Computed values

Formula; System; Method; Remark; Result
bare NiAl(110); "surface Ni atom (bonded to 6 Al and 4 Ni, and to Mg of the adsorbate; 0.1 Å below the adsorbate-free surface's top heavy atom; one of 2 alike) beside adsorbed MgCp2 (with a ligand detached from its metal), coverage 1.08 per nm²"; r²SCAN ΔSCF on r²SCAN+rVV10 geometries; "its lab check passed, but had no case like this; partly dissociated, with a bond stretched by over 18%"; "Ni 2p3/2 core-level binding energy (CLBE, Fermi-level reference, aligned to one measured peak) 852.69 eV; ΔBE(Ni 2p3/2) vs. the substrate peak -0.18 eV; initial-state Ni 2p3/2 chemical shift referenced to the substrate signal -0.16 eV; core-hole screening contribution to the Ni 2p3/2 BE shift relative to the substrate signal -0.02 eV"
clean NiSi(010) surface (indexed in Pnma with b as the shortest axis); "surface Ni atom (bonded to 4 Si, and to 2 C of the adsorbate; 0.2 Å above the adsorbate-free surface's top heavy atom) beside reacted Pt(MeCp)Me3 (split into C2H6Pt (on Ni and Si), C6H7 (on Ni and Si) and CH3 (on Si)), surface concentration Γ = 0.89 nm⁻²"; PBEsol ΔSCF on r²SCAN+rVV10 geometries; "its lab check passed, but had no case like this; the thin slab distorts; the surface is metastable, as it has a lower form; its calibration, in a metal, may not carry over; other products may be lower"; Ni 2p3/2 core-level binding energy (CLBE, Fermi-level reference, aligned to one measured peak) 852.96 eV